CoGaMg14 (Amm2, orthorhombic); r2SCAN; absolute value of the nuclear quadrupole coupling constant of gallium 3.96 MHz; frequency of the uppermost Ga NQR line 2.27 MHz